Simulation summary

## Au4Ag2In3 (space group C2/m)
PBEsol results
lattice parameter a: 9.345 Å
lattice parameter b: 3.271 Å
length of lattice vector c: 11.35 Å
mass density: 13.13 g/cc
average nearest-neighbor distance ⟨dNN⟩: 2.782 Å
conventional unit cell angle β: 100.8 degrees

## Ag2SnTiTe4 (space group Fmm2)
vdW-DF2 results
remark: doubtful
conduction-band effective mass: 0.86 m0

## RbLiMoO4 (space group P31c), +1% biaxial strain in the (0001) plane, other dimensions held
PBEsol results
remark: doubtful
conduction-band effective mass: 4.55 m0

## BeMgO2 (space group I-42d)
HSE06 results
volume per atom: 9.0 Å³ per atom